1. Ti₃S₅Se, nanosheet, keeping the Hf₃S₅Se lattice: DFT (PBEsol) mean nearest-neighbor separation 2.432 Å, geometric thickness (center to center of the outermost atoms) 2.785 Å, mean bond length between the Ti site and its 6 nearest neighbours 2.479 Å